Relaxed structures from a DFT study of Y on Co's site at the basal ⟨a⟩ edge dislocation in Co (P63/mmc)

They can include metastable forms and reference structures, such as a clean host or a free molecule. Learned potentials proposed many of the starting structures, and made any amorphous part.

The defect in the dipole's cell (Co743Y, net moment 1231.3 μB), relaxed in RPBE with the first 500 atoms held:
744
Lattice="39.1538 0 0 0.0682 24.4975 2.1788 0 0 8.7151" pbc="T T T"
Co 9.427 5.296 0.511
Co 12.111 5.293 0.528
Co 4.012 5.225 0.642
Co 6.728 5.303 0.561
Co 14.832 5.261 0.603
Co 19.924 0.987 0.742
Co 38.115 0.956 0.746
Co 1.569 1.085 0.725
Co 17.309 1.12 0.718
Co 4.181 1.202 0.7
Co 14.694 1.227 0.691
Co 6.795 1.272 0.68
Co 9.428 1.291 0.673
Co 12.07 1.279 0.676
Co 25.227 4.828 0.71
Co 27.77 4.785 0.712
Co 30.311 4.782 0.713
Co 32.853 4.818 0.712
Co 22.678 4.904 0.705
Co 35.397 4.888 0.71
Co 20.113 5.01 0.694
Co 37.952 4.985 0.704
Co 1.378 5.101 0.686
Co 17.511 5.135 0.667
Co 27.724 0.73 0.791
Co 30.327 0.726 0.792
Co 25.126 0.775 0.777
Co 32.924 0.762 0.779
Co 35.516 0.841 0.763
Co 22.529 0.862 0.76
Co 5.88 9.446 0.857
Co 10.704 9.447 0.927
Co 8.297 9.457 0.914
Co 13.114 9.45 0.887
Co 8.098 3.301 1.234
Co 10.758 3.294 1.22
Co 2.815 3.167 1.345
Co 16.056 3.208 1.316
Co 5.452 3.277 1.287
Co 13.414 3.287 1.257
Co 29.032 2.748 1.447
Co 23.881 2.838 1.432
Co 26.457 2.773 1.443
Co 31.605 2.765 1.446
Co 34.178 2.823 1.438
Co 21.295 2.939 1.408
Co 36.756 2.914 1.421
Co 0.197 3.033 1.391
Co 18.688 3.068 1.37
Co 31.555 6.834 1.409
Co 34.058 6.886 1.416
Co 36.555 6.968 1.428
Co 39.034 7.077 1.449
Co 36.426 11.074 1.426
Co 36.335 15.195 1.408
Co 19.091 7.109 1.463
Co 2.326 7.209 1.496
Co 16.668 7.256 1.538
Co 38.873 11.199 1.466
Co 2.159 11.333 1.507
Co 38.774 15.333 1.453
Co 2.073 15.455 1.482
Co 4.541 15.55 1.504
Co 7.018 15.61 1.521
Co 9.498 15.634 1.53
Co 11.977 15.621 1.527
Co 14.454 15.571 1.511
Co 4.726 7.351 1.606
Co 4.603 11.448 1.552
Co 7.053 11.51 1.598
Co 9.497 11.519 1.625
Co 11.937 11.513 1.614
Co 14.385 11.471 1.573
Co 7.105 7.394 1.748
Co 14.284 7.38 1.679
Co 9.499 7.357 1.81
Co 11.901 7.366 1.789
Co 8.084 5.301 2.708
Co 10.768 5.293 2.689
Co 13.466 5.29 2.739
Co 2.685 5.163 2.847
Co 16.184 5.202 2.819
Co 5.364 5.279 2.782
Co 34.017 8.931 2.846
Co 36.408 13.135 2.837
Co 36.248 17.255 2.838
Co 23.828 0.813 2.948
Co 21.228 0.921 2.93
Co 36.815 0.895 2.934
Co 0.264 1.021 2.915
Co 2.875 1.147 2.892
Co 18.617 1.054 2.909
Co 5.487 1.244 2.867
Co 16.001 1.18 2.883
Co 8.109 1.286 2.854
Co 10.75 1.288 2.852
Co 13.384 1.26 2.861
Co 26.499 4.802 2.89
Co 29.041 4.779 2.891
Co 31.582 4.795 2.891
Co 34.124 4.849 2.89
Co 23.953 4.862 2.887
Co 36.673 4.933 2.886
Co 0.084 5.042 2.875
Co 21.398 4.954 2.88
Co 18.818 5.07 2.862
Co 36.488 9.019 2.867
Co 38.945 9.135 2.894
Co 2.234 9.27 2.934
Co 38.848 13.268 2.879
Co 2.138 13.397 2.919
Co 38.682 17.392 2.898
Co 2 17.507 2.923
Co 4.494 17.596 2.936
Co 14.507 17.618 2.94
Co 6.996 17.656 2.944
Co 9.501 17.681 2.947
Co 12.005 17.668 2.946
Co 1.774 21.559 2.94
Co 17.234 21.588 2.938
Co 4.356 21.657 2.92
Co 6.929 21.723 2.91
Co 12.077 21.736 2.91
Co 14.652 21.68 2.919
Co 9.502 21.751 2.907
Co 26.424 0.747 2.964
Co 29.026 0.724 2.973
Co 31.626 0.739 2.966
Co 34.22 0.796 2.95
Co 16.754 9.315 2.956
Co 4.665 9.403 2.997
Co 14.325 9.43 3.032
Co 4.591 13.5 2.958
Co 14.402 13.522 2.971
Co 7.047 13.562 2.987
Co 9.499 13.581 2.998
Co 11.949 13.57 2.994
Co 35.703 21.3 3.024
Co 38.328 21.434 2.974
Co 9.501 9.449 3.107
Co 7.091 9.462 3.068
Co 11.908 9.45 3.091
Co 6.774 3.299 3.437
Co 9.428 3.297 3.399
Co 12.088 3.293 3.412
Co 1.503 3.099 3.549
Co 17.375 3.14 3.523
Co 4.133 3.23 3.496
Co 14.736 3.26 3.465
Co 25.169 2.801 3.617
Co 27.744 2.755 3.625
Co 30.319 2.752 3.626
Co 32.892 2.789 3.622
Co 22.59 2.884 3.6
Co 35.466 2.864 3.609
Co 19.995 3.001 3.57
Co 38.051 2.971 3.586
Co 32.807 6.855 3.591
Co 35.308 6.923 3.6
Co 37.798 7.02 3.615
Co 1.109 7.141 3.646
Co 35.2 11.022 3.585
Co 37.65 11.134 3.625
Co 37.553 15.265 3.612
Co 0.845 15.397 3.647
Co 3.142 19.59 3.646
Co 15.861 19.616 3.647
Co 5.689 19.667 3.643
Co 8.231 19.712 3.642
Co 10.772 19.718 3.642
Co 13.314 19.685 3.644
Co 36.955 23.383 3.635
Co 0.411 23.512 3.613
Co 18.601 23.545 3.607
Co 3.012 23.633 3.595
Co 5.606 23.722 3.579
Co 13.402 23.739 3.573
Co 15.998 23.662 3.589
Co 8.2 23.768 3.565
Co 10.802 23.773 3.561
Co 17.873 7.18 3.671
Co 3.531 7.281 3.721
Co 0.939 11.266 3.665
Co 3.38 11.396 3.708
Co 15.61 11.429 3.727
Co 3.305 15.506 3.672
Co 5.779 15.585 3.692
Co 8.258 15.627 3.706
Co 10.738 15.632 3.709
Co 13.216 15.601 3.699
Co 37.147 19.369 3.677
Co 0.583 19.487 3.654
Co 31.726 23.219 3.678
Co 34.343 23.275 3.661
Co 15.473 7.331 3.782
Co 5.828 11.487 3.755
Co 8.277 11.519 3.794
Co 10.717 11.517 3.803
Co 13.16 11.499 3.775
Co 5.916 7.396 3.861
Co 13.095 7.382 3.925
Co 8.299 7.373 3.97
Co 10.701 7.354 3.988
Co 6.728 5.302 4.919
Co 9.427 5.296 4.868
Co 12.111 5.294 4.886
Co 14.694 1.227 5.049
Co 6.795 1.272 5.037
Co 9.428 1.291 5.031
Co 12.07 1.279 5.034
Co 1.378 5.101 5.043
Co 17.511 5.135 5.024
Co 4.011 5.226 4.999
Co 14.831 5.261 4.96
Co 35.254 8.971 5.035
Co 37.628 13.2 5.037
Co 27.724 0.73 5.149
Co 25.126 0.775 5.135
Co 32.924 0.762 5.137
Co 35.516 0.841 5.121
Co 22.529 0.862 5.118
Co 19.924 0.987 5.099
Co 38.115 0.956 5.104
Co 1.569 1.085 5.083
Co 17.309 1.12 5.075
Co 4.181 1.202 5.058
Co 25.227 4.828 5.067
Co 27.77 4.785 5.07
Co 30.311 4.782 5.07
Co 32.853 4.818 5.07
Co 22.678 4.904 5.063
Co 35.397 4.888 5.068
Co 20.113 5.01 5.052
Co 37.952 4.985 5.061
Co 37.719 9.074 5.058
Co 1.014 9.201 5.09
Co 3.45 9.34 5.14
Co 0.915 13.334 5.078
Co 3.363 13.453 5.117
Co 37.459 17.326 5.054
Co 0.76 17.452 5.092
Co 3.245 17.555 5.109
Co 5.744 17.63 5.119
Co 13.257 17.647 5.123
Co 8.248 17.673 5.125
Co 10.753 17.679 5.126
Co 0.477 21.499 5.134
Co 3.067 21.612 5.108
Co 15.941 21.639 5.106
Co 5.642 21.695 5.093
Co 8.215 21.742 5.087
Co 10.789 21.749 5.087
Co 13.364 21.713 5.092
Co 30.327 0.726 5.15
Co 5.88 9.446 5.214
Co 15.539 9.382 5.171
Co 13.114 9.45 5.245
Co 5.819 13.536 5.153
Co 8.274 13.576 5.174
Co 10.724 13.579 5.176
Co 13.175 13.552 5.164
Co 34.384 21.243 5.232
Co 37.018 21.367 5.176
Co 10.704 9.447 5.285
Co 8.297 9.457 5.272
Co 5.452 3.278 5.645
Co 8.099 3.301 5.591
Co 10.759 3.294 5.577
Co 13.414 3.287 5.615
Co 0.197 3.033 5.748
Co 18.688 3.068 5.727
Co 2.815 3.167 5.703
Co 16.056 3.208 5.674
Co 6.902 23.75 5.75
Co 9.5 23.775 5.739
Co 12.103 23.761 5.744
Co 29.031 2.748 5.805
Co 23.881 2.838 5.789
Co 26.457 2.773 5.801
Co 31.605 2.765 5.803
Co 34.178 2.823 5.795
Co 21.295 2.939 5.766
Co 36.756 2.914 5.778
Co 31.555 6.834 5.767
Co 34.058 6.886 5.774
Co 36.555 6.968 5.786
Co 19.091 7.109 5.82
Co 39.034 7.077 5.806
Co 36.426 11.074 5.784
Co 38.873 11.199 5.823
Co 36.335 15.195 5.766
Co 38.774 15.333 5.81
Co 2.073 15.455 5.839
Co 38.447 19.429 5.842
Co 1.865 19.542 5.828
Co 4.416 19.633 5.823
Co 6.96 19.694 5.821
Co 9.501 19.72 5.82
Co 12.043 19.706 5.822
Co 14.587 19.655 5.824
Co 33.036 23.24 5.85
Co 35.649 23.324 5.827
Co 38.261 23.447 5.803
Co 19.906 23.478 5.797
Co 1.712 23.575 5.783
Co 17.298 23.608 5.777
Co 4.309 23.683 5.766
Co 14.7 23.706 5.76
Co 2.326 7.209 5.854
Co 16.668 7.256 5.895
Co 2.159 11.333 5.865
Co 4.603 11.448 5.91
Co 14.385 11.471 5.93
Co 4.541 15.55 5.861
Co 7.018 15.61 5.879
Co 9.498 15.634 5.888
Co 11.977 15.621 5.884
Co 14.454 15.571 5.869
Co 35.831 19.305 5.878
Co 4.726 7.352 5.964
Co 14.284 7.38 6.036
Co 7.053 11.51 5.956
Co 9.497 11.519 5.982
Co 11.937 11.513 5.972
Co 7.105 7.393 6.106
Co 11.901 7.366 6.147
Co 9.498 7.357 6.167
Co 10.768 5.293 7.047
Co 5.364 5.28 7.14
Co 8.084 5.301 7.065
Co 13.467 5.29 7.097
Co 2.875 1.147 7.249
Co 5.487 1.244 7.225
Co 16.001 1.18 7.24
Co 8.109 1.286 7.211
Co 10.75 1.288 7.21
Co 13.385 1.26 7.218
Co 26.499 4.802 7.247
Co 29.041 4.779 7.249
Co 31.582 4.795 7.249
Co 34.124 4.849 7.248
Co 23.953 4.862 7.244
Co 36.673 4.933 7.244
Co 0.084 5.042 7.233
Co 21.398 4.954 7.237
Co 18.818 5.07 7.22
Co 2.685 5.163 7.205
Co 16.184 5.202 7.176
Co 34.017 8.931 7.204
Co 36.488 9.019 7.225
Co 36.408 13.135 7.194
Co 38.848 13.268 7.237
Co 36.248 17.255 7.195
Co 26.424 0.747 7.322
Co 29.026 0.724 7.33
Co 31.626 0.739 7.323
Co 23.828 0.813 7.305
Co 34.22 0.796 7.308
Co 21.228 0.921 7.288
Co 36.815 0.895 7.292
Co 0.264 1.021 7.273
Co 18.617 1.054 7.266
Co 38.945 9.135 7.252
Co 2.234 9.27 7.291
Co 16.754 9.314 7.314
Co 2.138 13.397 7.276
Co 4.591 13.5 7.315
Co 14.402 13.522 7.328
Co 7.047 13.562 7.345
Co 38.682 17.392 7.256
Co 2 17.507 7.28
Co 4.494 17.596 7.293
Co 14.507 17.618 7.297
Co 6.996 17.656 7.302
Co 9.501 17.681 7.305
Co 12.005 17.668 7.304
Co 38.328 21.434 7.332
Co 1.774 21.558 7.298
Co 17.234 21.588 7.296
Co 4.356 21.658 7.278
Co 6.929 21.723 7.268
Co 12.077 21.736 7.267
Co 14.652 21.68 7.276
Co 9.502 21.751 7.265
Co 4.665 9.403 7.354
Co 14.325 9.43 7.389
Co 7.091 9.461 7.426
Co 11.908 9.45 7.449
Co 9.499 13.581 7.356
Co 11.949 13.57 7.351
Co 35.703 21.3 7.382
Co 9.501 9.449 7.464
Co 6.773 3.299 7.794
Co 9.428 3.296 7.756
Co 12.088 3.293 7.769
Co 14.736 3.26 7.823
Co 19.995 3.001 7.927
Co 38.051 2.971 7.944
Co 1.503 3.099 7.906
Co 17.375 3.14 7.881
Co 4.133 3.23 7.853
Co 32.807 6.855 7.948
Co 35.2 11.022 7.943
Co 5.605 23.722 7.937
Co 13.402 23.739 7.93
Co 15.998 23.662 7.947
Co 8.2 23.768 7.922
Co 10.802 23.773 7.919
Co 25.169 2.801 7.975
Co 27.744 2.755 7.982
Co 30.319 2.752 7.983
Co 32.892 2.789 7.979
Co 22.59 2.884 7.958
Co 35.466 2.864 7.967
Co 35.308 6.923 7.958
Co 37.798 7.02 7.973
Co 1.109 7.141 8.003
Co 17.873 7.18 8.028
Co 37.65 11.134 7.982
Co 0.939 11.266 8.022
Co 37.553 15.265 7.969
Co 0.845 15.397 8.005
Co 3.305 15.506 8.03
Co 5.779 15.585 8.049
Co 37.147 19.368 8.035
Co 0.583 19.487 8.012
Co 3.142 19.59 8.003
Co 15.861 19.616 8.005
Co 5.689 19.667 8
Co 8.231 19.712 7.999
Co 10.772 19.718 8
Co 13.314 19.685 8.001
Co 31.726 23.219 8.035
Co 34.343 23.275 8.018
Co 36.955 23.383 7.993
Co 0.411 23.512 7.971
Co 18.601 23.545 7.965
Co 3.012 23.633 7.953
Co 3.531 7.281 8.078
Co 15.473 7.33 8.139
Co 3.38 11.396 8.066
Co 15.61 11.429 8.085
Co 5.828 11.487 8.112
Co 13.16 11.5 8.132
Co 8.258 15.627 8.063
Co 10.738 15.632 8.067
Co 13.216 15.601 8.056
Co 5.916 7.397 8.218
Co 8.276 11.519 8.152
Co 10.717 11.517 8.16
Co 8.298 7.372 8.327
Co 10.701 7.354 8.346
Co 13.095 7.382 8.282
Co 35.254 8.971 9.392
Co 37.719 9.074 9.416
Co 1.014 9.201 9.448
Co 37.628 13.2 9.395
Co 0.915 13.334 9.435
Co 37.459 17.326 9.411
Co 0.76 17.452 9.449
Co 5.642 21.695 9.45
Co 8.215 21.742 9.444
Co 10.789 21.749 9.444
Co 13.364 21.713 9.449
Co 3.45 9.34 9.498
Co 15.539 9.382 9.529
Co 3.363 13.453 9.475
Co 5.819 13.536 9.511
Co 8.274 13.576 9.531
Co 10.724 13.579 9.534
Co 13.175 13.551 9.521
Co 3.245 17.555 9.466
Co 5.744 17.63 9.477
Co 13.257 17.647 9.48
Co 8.248 17.673 9.482
Co 10.753 17.679 9.484
Co 37.018 21.367 9.533
Co 0.477 21.499 9.492
Co 3.066 21.612 9.465
Co 15.941 21.639 9.463
Co 34.384 21.243 9.589
Co 1.712 23.575 10.14
Co 17.298 23.608 10.134
Co 4.309 23.683 10.124
Co 6.902 23.75 10.108
Co 14.7 23.706 10.117
Co 9.5 23.776 10.097
Co 12.103 23.761 10.102
Co 35.831 19.305 10.236
Co 38.447 19.429 10.2
Co 1.865 19.542 10.185
Co 4.416 19.632 10.18
Co 6.96 19.694 10.178
Co 9.501 19.72 10.178
Co 12.043 19.706 10.179
Co 14.587 19.655 10.181
Co 33.036 23.24 10.207
Co 35.649 23.324 10.184
Co 38.261 23.447 10.16
Co 19.906 23.478 10.154
Co 26.548 6.832 1.411
Co 29.053 6.812 1.409
Co 24.044 6.89 1.418
Co 21.553 6.982 1.432
Co 26.617 10.897 1.356
Co 29.07 10.902 1.363
Co 31.521 10.923 1.363
Co 24.161 10.956 1.383
Co 33.974 10.977 1.388
Co 21.708 11.078 1.439
Co 21.766 15.205 1.406
Co 19.265 11.223 1.478
Co 16.829 11.368 1.524
Co 19.345 15.359 1.453
Co 16.909 15.483 1.487
Co 29.095 17.145 2.527
Co 26.717 17.341 2.53
Co 31.49 17.118 2.57
Co 26.677 12.849 2.735
Co 29.1 12.959 2.732
Co 31.531 12.972 2.744
Co 33.864 17.121 2.705
Co 24.228 17.374 2.656
Co 26.584 8.869 2.837
Co 29.065 8.851 2.825
Co 31.542 8.874 2.83
Co 24.128 12.902 2.781
Co 33.971 13.026 2.787
Co 21.709 13.132 2.842
Co 21.863 17.263 2.835
Co 24.101 8.927 2.853
Co 21.632 9.024 2.872
Co 19.185 9.161 2.904
Co 19.278 13.288 2.881
Co 16.845 13.425 2.928
Co 19.445 17.421 2.894
Co 16.989 17.536 2.924
Co 22.45 21.339 3.031
Co 19.832 21.465 2.976
Co 27.78 21.245 3.129
Co 30.415 21.195 3.124
Co 33.064 21.207 3.08
Co 25.093 21.273 3.09
Co 28.017 15.037 3.402
Co 30.341 15.039 3.426
Co 30.301 10.907 3.539
Co 32.721 15.04 3.477
Y 25.456 15.119 3.515
Co 27.8 6.818 3.589
Co 30.305 6.817 3.588
Co 22.796 6.932 3.603
Co 25.295 6.857 3.594
Co 20.316 7.04 3.624
Co 25.388 10.93 3.568
Co 27.858 10.89 3.555
Co 32.749 10.944 3.553
Co 22.917 11.002 3.611
Co 20.477 11.147 3.637
Co 22.879 15.139 3.555
Co 35.131 15.126 3.554
Co 20.532 15.285 3.616
Co 21.207 23.414 3.634
Co 18.045 11.299 3.681
Co 18.12 15.426 3.653
Co 15.679 15.532 3.68
Co 34.492 19.246 3.729
Co 21.006 19.397 3.685
Co 18.419 19.519 3.659
Co 26.455 23.244 3.674
Co 29.102 23.218 3.687
Co 23.821 23.314 3.657
Co 29.062 19.195 3.844
Co 31.764 19.194 3.805
Co 23.663 19.335 3.796
Co 26.388 19.324 3.795
Co 27.829 17.075 4.712
Co 30.262 17.132 4.718
Co 32.661 17.099 4.806
Co 27.822 13.009 4.903
Co 30.29 12.968 4.912
Co 32.74 12.995 4.943
Co 23.121 17.139 4.933
Co 25.472 17.402 4.896
Co 25.342 8.894 5.029
Co 27.821 8.851 5.011
Co 30.299 8.865 5.006
Co 32.779 8.899 5.016
Co 22.866 8.962 5.045
Co 25.398 12.872 5.041
Co 22.983 13.116 4.99
Co 35.189 13.074 4.991
Co 20.514 13.211 5.039
Co 35.047 17.184 4.958
Co 20.686 17.354 5.044
Co 20.411 9.096 5.067
Co 17.969 9.238 5.106
Co 18.071 13.363 5.084
Co 15.625 13.479 5.13
Co 18.231 17.482 5.092
Co 15.751 17.581 5.112
Co 18.532 21.529 5.135
Co 23.771 21.315 5.25
Co 21.144 21.391 5.182
Co 29.084 21.197 5.312
Co 31.744 21.195 5.282
Co 26.44 21.254 5.308
Co 29.104 15.04 5.602
Co 31.502 15.034 5.625
Co 26.63 10.906 5.746
Co 29.069 10.916 5.716
Co 31.52 10.925 5.722
Co 33.974 10.978 5.746
Co 33.913 15.071 5.691
Co 26.548 6.834 5.77
Co 29.053 6.811 5.767
Co 24.045 6.891 5.777
Co 21.552 6.981 5.79
Co 24.144 10.956 5.773
Co 21.707 11.096 5.792
Co 19.265 11.226 5.837
Co 26.711 15.024 5.774
Co 24.181 15.102 5.833
Co 21.767 15.207 5.77
Co 19.349 15.361 5.816
Co 16.91 15.483 5.846
Co 19.713 19.456 5.849
Co 17.138 19.571 5.83
Co 22.509 23.362 5.827
Co 16.829 11.369 5.882
Co 33.132 19.202 5.944
Co 22.332 19.315 5.886
Co 27.782 23.226 5.859
Co 30.414 23.209 5.858
Co 25.139 23.27 5.85
Co 27.716 19.185 6.002
Co 30.418 19.196 5.998
Co 25.005 19.36 6.024
Co 29.07 17.144 6.878
Co 31.475 17.116 6.926
Co 26.665 17.111 6.983
Co 29.073 12.97 7.083
Co 31.518 12.979 7.101
Co 33.967 13.028 7.144
Co 33.857 17.121 7.06
Co 24.286 17.202 7.091
Co 24.105 8.93 7.22
Co 26.579 8.875 7.202
Co 29.061 8.859 7.182
Co 31.54 8.877 7.188
Co 21.636 9.033 7.229
Co 24.174 13.025 7.191
Co 26.633 12.976 7.155
Co 21.73 13.146 7.192
Co 19.289 13.294 7.239
Co 21.888 17.275 7.167
Co 19.187 9.164 7.262
Co 16.849 13.427 7.285
Co 19.458 17.419 7.252
Co 16.993 17.535 7.281
Co 19.835 21.461 7.335
Co 33.067 21.208 7.435
Co 22.455 21.327 7.385
Co 27.758 21.201 7.482
Co 30.424 21.201 7.473
Co 25.107 21.269 7.489
Co 27.909 15.047 7.813
Co 30.302 15.042 7.78
Co 32.706 15.041 7.83
Co 27.8 6.818 7.945
Co 30.304 6.819 7.944
Co 25.295 6.854 7.949
Co 27.849 10.908 7.904
Co 30.295 10.914 7.895
Co 32.746 10.946 7.909
Co 25.387 10.954 7.927
Co 22.991 15.147 7.913
Co 25.449 15.053 7.869
Co 35.125 15.127 7.91
Co 22.796 6.933 7.96
Co 20.317 7.043 7.98
Co 22.926 11.022 7.956
Co 20.485 11.155 7.992
Co 18.048 11.3 8.037
Co 20.568 15.287 7.97
Co 18.133 15.426 8.009
Co 15.683 15.532 8.037
Co 21.016 19.391 8.048
Co 18.421 19.517 8.016
Co 26.465 23.244 8.029
Co 29.096 23.211 8.036
Co 23.82 23.305 8.014
Co 21.208 23.41 7.992
Co 34.491 19.244 8.087
Co 23.651 19.293 8.127
Co 26.399 19.204 8.189
Co 29.095 19.21 8.176
Co 31.774 19.195 8.158
Co 30.291 17.137 9.072
Co 27.893 17.174 9.081
Co 25.475 17.088 9.221
Co 32.676 17.101 9.163
Co 27.867 12.969 9.284
Co 30.303 12.968 9.267
Co 32.747 12.994 9.298
Co 35.191 13.074 9.347
Co 23.064 17.192 9.295
Co 35.052 17.184 9.315
Co 25.341 8.883 9.383
Co 27.827 8.853 9.367
Co 30.303 8.862 9.361
Co 32.781 8.898 9.373
Co 22.863 8.97 9.4
Co 20.407 9.094 9.422
Co 25.407 13.039 9.364
Co 22.94 13.079 9.357
Co 20.502 13.213 9.396
Co 18.066 13.362 9.44
Co 20.67 17.35 9.404
Co 18.225 17.482 9.447
Co 17.967 9.237 9.463
Co 15.624 13.479 9.486
Co 15.749 17.582 9.468
Co 21.145 21.388 9.539
Co 18.532 21.529 9.492
Co 31.748 21.198 9.639
Co 23.765 21.293 9.607
Co 26.449 21.251 9.65
Co 29.116 21.229 9.653
Co 26.745 15.086 9.909
Co 31.513 15.035 9.977
Co 24.167 15.105 9.97
Co 29.125 15.05 9.952
Co 33.917 15.071 10.049
Co 19.713 19.458 10.205
Co 17.138 19.571 10.188
Co 27.782 23.229 10.216
Co 30.42 23.217 10.22
Co 25.14 23.27 10.198
Co 22.514 23.358 10.184
Co 33.13 19.203 10.306
Co 22.347 19.323 10.27
Co 25.069 19.31 10.279
Co 27.795 19.281 10.336
Co 30.434 19.203 10.362
